Calculations on Sr16Ru15O48 in #2 with r2SCAN meta-GGA (remark: the magnetic order is undecided) yield a magnetic moment of 0.38 μ_B/atom. With r2SCAN meta-GGA, we obtain for ZrCo5Si3 in #176 (remark: the magnetic order is undecided) a magnetic moment of 0.19 μ_B/atom. Calculations on CaCu4P2 in #166 with r2SCAN meta-GGA yield a magnetic moment of 0.00 μ_B/atom. With r²SCAN+rVV10, we obtain for cubic ZrO2 in #225 a magnetic moment of 0.00 μ_B/atom. With r²SCAN+rVV10, we obtain for C2F6 in C2/m a magnetic moment of 0.00 μ_B/atom. With r2SCAN meta-GGA, we obtain for Gd(OH)2Cl in #11 (remark: the magnetic order is undecided) a magnetic moment of 1.17 μ_B/atom. With r2SCAN meta-GGA, we obtain for Y16BiHf15O56 in R-3m (remark: the magnetic order is undecided) a magnetic moment of 0.01 μ_B/atom. Calculations on Pb16Ti15TcO48 in #107 with r2SCAN meta-GGA yield a magnetic moment of 0.00 μ_B/atom. With r2SCAN meta-GGA, we obtain for Fe15Pt40As in P1 a magnetic moment of 1.13 μ_B/atom. Calculations on Na2Sb3Te6 in #12 with r²SCAN+rVV10 yield a magnetic moment of 0.00 μ_B/atom. Calculations on CeRh2Au in #225 with r2SCAN meta-GGA yield a magnetic moment of 0.00 μ_B/atom. With r2SCAN meta-GGA, we obtain for SrSmAlO4 in Cmcm (remark: 4f moments left out) a magnetic moment of 0.00 μ_B/atom.